Compound & Space group & Case & Method & Remark & Result \\
\hline
NiAs-type TiS(11$\bar{2}$0) surface & - & 8.0 Å thick film & mBEEF & - & work function Φ 3.83 eV \\
Ni6Ag2Co3CuSn4 & Cm & - & DFT-HSE06 & doubtful: it includes the strain energy of another functional's geometry & formation enthalpy -0.02 eV atom⁻¹ \\
Pt$_5$Rh$_4$(110) surface & I4/mmm & 11.6 Å thick film & DFT-r2SCAN & - & work function Φ 5.49 eV \\
Ba2LaRuO6 & P-1 & S substituting for O (site 1 of 3), 1 in 24 & DFT-HSE06 & not the ground state & calculated largest energy gap near the Fermi level 2.004 eV; calculated electronic gap between occupied and empty levels 2.004 eV; M$_{tot}$ per cell 12 μ_B; largest local magnetic moment (spin contribution) 1.863 μ_B \\
CuAu$_5$Ca$_6$ & Cmmm & neutral Cu$_{\mathrm{i}}$, 36-atom supercell, referenced to the pure elements & DFT-PBEsol & - & energy of formation 1.08 eV \\
AuNiPdTi(100) surface & I$\bar{4}$m2 & 11.5 Å thick film & r2SCAN+rVV10 & - & specific surface energy 2.41 J/m² \\
Bi$_2$Ca$_2$Sr$_2$S(100) surface & I4/mmm & 10.3 Å thick film & DFT-r2SCAN & - & calculated bandgap 0.99 eV \\
γ′-Co$_3$Ta & - & Be$_{\mathrm{Co}}$, x_Be = 16.7% & WC & - & DOS near E$_F$ (about ±0.4 eV) 0.601 states/eV per atom \\
Cu$_2$YLaSi$_2$ & P$\bar{3}$m1 & - & DFT-r2SCAN & - & DOS near E$_F$ (about ±0.2 eV) 0.329 states/eV per atom \\
AlPdMg$_4$(100) surface & I422 & 6.7 Å thick film & DFT (LDA) & doubtful: it includes the strain energy of another functional's geometry & specific surface energy 1.00 J/m² \\
ordered BaHf$_{0.75}$Ti$_{0.25}$O$_3$ & Amm2 & neutral V$_{\mathrm{O}}$ (site 1 of 5), 40-atom supercell & DFT-PBEsol & doubtful & M$_{tot}$ per cell 0.500 μ_B; largest local magnetic moment (spin contribution) 0.093 μ_B \\
AgTi$_2$Zr$_3$(110) surface & P4/mmm & 8.7 Å thick film & DFT-PBEsol & - & work function Φ 3.92 eV \\
MgCuP & P63/mmc & Ga substituting for Mg, 25% Ga & DFT (LDA) & - & DOS near E$_F$ (about ±0.4 eV) 0.182 states/eV per atom \\
NiPt$_5$Fe$_4$ & P4/mmm & - & DFT-HSE06 & doubtful: the cells may be in different spin or electronic states, so their differences needn't come from the stated change & total magnetic moment per atom 1.60 μ_B/atom \\
TaZr$_2$Si$_2$ & P4/mbm & - & PET-OMAD-S (machine-learned potential) & - & formation enthalpy -0.90 eV atom⁻¹ \\
V$_2$PtTe$_6$ & C2/m & atomically thin sheet, 1 monolayer & r2SCAN+D3(BJ) & - & calculated bandgap 0.00 eV \\
MoCuAl4 & I4/mmm & neutral Mo vacancy, 24-atom cell & MVS & - & DOS near E$_F$ (about ±0.4 eV) 0.308 states/eV per atom \\
zinc-blende MgSe & F-43m & Ti substituting for Mg, 1 in 27 & DFT-r2SCAN & - & energy of substitution 1.39 eV \\
AlZn$_4$Ti$_5$ & P4/mmm & - & DFT-PBEsol & - & total magnetic moment per atom 0.00 μ_B/atom \\
VNb$_3$Ti$_4$N$_8$ & Cm & Mo$_{\mathrm{Ti}}$ (site 3 of 4), substituted fraction x = 1/12 & DFT (LDA) & - & DOS near E$_F$ (about ±0.4 eV) 0.463 states/eV per atom \\
WZrGe & Pnma & - & HSEsol+SOC & - & calculated bandgap 0.00 eV \\
Al$_{10}$PtNiTi$_2$ & I4/mmm & - & DFT-PBEsol & - & K$_0$ 119 GPa \\
PtCoO2 & R-3m & Ca substituting for Pt, 7.69% Ca & DFT-r2SCAN & - & DOS near E$_F$ (about ±0.4 eV) 0.119 states/eV per atom \\
Al$_4$Ni$_2$Co & R$\bar{3}$m & Cu$_{\mathrm{Ni}}$, substituted fraction x = 1/8 & DFT-HSE06 & - & DOS near E$_F$ (about ±0.4 eV) 0.195 states/eV per atom \\
In2Ga4As3Sb3 & P31m & (10-10) surface, 19.1 Å film & DFT-r2SCAN & - & specific surface energy 0.49 J/m² \\
MoWSb3 & Cm & - & SOGGA & - & formation enthalpy 0.07 eV atom⁻¹ \\
IrPbCsH$_6$ & P3m1 & neutral V$_{\mathrm{Cs}}$, 72-atom supercell & TASK & - & M$_{tot}$ per cell 1.004 μ_B; largest local magnetic moment (spin contribution) 0.158 μ_B \\
PtTcO$_4$ & P2$_1$/c & - & SevenNet-0 (machine-learned potential) & - & volume 11.2 Å3/atom \\
MgBaS$_2$(001) surface & Pnma & 20.7 Å thick film & DFT-HSE06 & - & E$_{vac}$ − E$_{CBM}$ 3.19 eV \\
MgZnS2 & Pnma & (010) surface, 3.7 Å film & DFT-HSE06 & doubtful: the cells may differ in a second way, such as a distortion that only some of them made, so their differences needn't come from the stated change & calculated lowest direct bandgap 4.373 eV \\
Mg4LaY & F-43m & Li substituting for Mg, 1 in 32 & DFT-PBEsol & - & DOS near E$_F$ (about ±0.4 eV) 1.046 states/eV per atom \\
Ba2InO4 & I4/mmm & (001) surface, 13.1 Å film & mBEEF & doubtful: it includes the strain energy of another functional's geometry & specific surface energy 0.52 J/m² \\